| Crystal | Space group | Case | Theory | Remark | Result |
|---|---|---|---|---|---|
| cubic Dy2O3 | - | Ta at the Dy position, on the 24d site with 6 O neighbours at a mean 2.28 Å | G0W0 from r²SCAN + r²SCAN relaxation energies | spin-orbit coupling matters here, and is left out; less sure for a partly filled d or f shell; a charge may not be stable; the host's gap may be too narrow; not converged with the cell's size; not checked against measurements | transition level above valence band (+2/+1) 4.86 eV; transition level above valence band (+1/0) 4.79 eV |
| sinoite (Si2N2O) | - | silicon–nitrogen divacancy, in its lowest form at each charge | r2SCAN meta-GGA | not checked against measurements | transition level above valence band (+1/0) 0.34 eV; pressure coefficient of the transition level's height above the valence band (+1/0) 4 meV/GPa; pressure coefficient of the transition level's depth below the conduction band (+1/0) 62 meV/GPa |
| cubic AlP | - | interstitial Mo atom | HSE06 hybrid DFT | a lower state may be missing; less sure for a partly filled d or f shell; this method missed its lab check | transition level above valence band (+2/+1) 0.59 eV; transition level below conduction band (+2/+1) 1.69 eV; transition level above valence band (+1/0) 1.23 eV; transition level below conduction band (+1/0) 1.05 eV |
| α-quartz SiO2 | P3221 | Ir on Si's site, net spin 0 μB at charge +1 and 1 μB at charge 0, in a metastable form at charge 0 | HSE06 hybrid DFT | - | transition level above valence band (+1/0) 2.51 eV; transition level below conduction band (+1/0) 5.31 eV |
| InN | - | interstitial Si atom | r²SCAN with HSE06 band edges + a hydrogenic model with r²SCAN's band mass | an unsure finite-size correction; a lower state may be missing; this method missed its lab check | transition level above valence band (+4/+3) 0.59 eV; transition level below conduction band (+4/+3) 0.09 eV; transition level above valence band (+3/+2) 0.63 eV; transition level below conduction band (+3/+2) 0.05 eV; transition level above valence band (+2/+1) 0.66 eV; transition level below conduction band (+2/+1) 0.02 eV |
| interstitial Cu in amorphous MgSiO3 | - | mean over cells' lowest sites | DD-PBE0 on r²SCAN geometries | not checked against measurements; a learned potential made the glass | transition level above valence band (+2/+1) 2.68 eV; transition level above valence band (+1/-1) 5.89 eV |
| N_S–V_S complex with both defects in the same S plane of free-standing monolayer 2H-MoS2 | - | - | dielectric-dependent range-separated hybrid r²SCAN | such values missed their lab check | transition level above valence band (+1/0) 0.29 eV; transition level below conduction band (+1/0) 2.47 eV; transition level relative to the vacuum level (+1/0) -6.37 eV; transition level above valence band (0/-1) 1.29 eV; transition level below conduction band (0/-1) 1.46 eV; transition level relative to the vacuum level (0/-1) -5.37 eV |
| α-Al2O3 | - | As at the Al position | G0W0 from r²SCAN + r²SCAN relaxation energies | an unsure finite-size correction; the host's gap may be too narrow; not converged with the cell's size; not checked against measurements | transition level above valence band (-2/-4) 8.44 eV |
| amorphous gallium zinc oxide (Ga:Zn = 1:5 in atomic ratio) with interstitial oxygen | - | at a site where it rests at charge 0 as a peroxide ion, with O bonded to Ga at 1.94 Å, Zn at 2.05 Å, Zn at 2.23 Å, and O bonded to Zn at 1.97 Å, Zn at 2.14 Å | HSE06 hybrid DFT | a learned potential made the glass; not checked against measurements, and a related check on crystals missed; one site in one model | transition level above valence band (0/-2) 1.39 eV |
| AlAs | - | P at the Al position | r²SCAN with HSE06 band edges | - | transition level above valence band (+2/+1) 0.76 eV; transition level below conduction band (+2/+1) 1.33 eV; transition level above valence band (+1/0) 1.23 eV; transition level below conduction band (+1/0) 0.86 eV; transition level above valence band (0/-1) 1.96 eV; transition level below conduction band (0/-1) 0.12 eV |
| Si | - | As–vacancy pair, in its lowest form at each charge | HSE06 hybrid DFT | the spin is unsure | transition level above valence band (0/-1) 0.80 eV; pressure coefficient of the transition level's height above the valence band (0/-1) -46 meV/GPa; pressure coefficient of the transition level's depth below the conduction band (0/-1) 28 meV/GPa |
| an extra Na atom in organosilicate glass (SiCOH) with CH2 as a quarter of its bridges | - | mean over cells' lowest sites | DD-PBE0 on r²SCAN geometries | not checked against measurements; the glass is a bond-switching model; charge or spin leaves the guest in some cells; an electronic state is unsure | transition level above valence band (+1/0) 7.03 eV |
| InAl7N8 | Cm | Br on N's site, an ordered alloy, on the 2a site with 4 Al neighbours at a mean 1.94 Å | DD-RSH-CAM | not converged with the cell's size | transition level above valence band (+2/0) 4.75 eV; transition level below conduction band (+2/0) 0.47 eV |
| beta-Ga2O3 | - | native O interstitial complexed with a native O interstitial, in its lowest form at each charge | DD-r²SCAN | not checked against measurements | transition level above valence band (+2/0) 1.93 eV; pressure coefficient of the transition level's height above the valence band (+2/0) 5 meV/GPa; pressure coefficient of the transition level's depth below the conduction band (+2/0) 40 meV/GPa |
| interstitial Ir in organosilicate glass (SiCOH) with a CH3/Si ratio of 2/3 | - | mean over cells' lowest sites | r²SCAN+rVV10 on r²SCAN geometries | not checked against measurements; the glass is a bond-switching model | transition level above valence band (+1/0) 2.79 eV; transition level above valence band (0/-1) 3.82 eV |
| N on O's site in amorphous InGaZnO4 of low density (5.24 g/cm³) | - | at an O site originally bonded to Zn at 1.99 Å, Zn at 2.00 Å, In at 2.05 Å, In at 2.16 Å | HSE06 hybrid DFT | a learned potential made the glass; not checked against measurements, and a related check on crystals missed; one site in one model | transition level above valence band (+1/-1) 1.49 eV |